{"compound": "copper dialuminide", "space_group": "I4/mcm, #140", "system": "solute Ti atoms, rich limits from the elemental reference phases or the onset of spontaneous vacancy formation, neglecting secondary compound phases", "method": "RPBE on r2SCAN geometries", "remark": "the same calculation in r2SCAN missed its lab check", "Cu-rich equilibrium activation enthalpy of diffusion via V_Al, with its most stable site as the zero of energy [eV]": 1.67, "activation energy for Al-vacancy-mediated diffusion at equilibrium under Al-rich conditions, referenced to the most stable site [eV]": 1.90}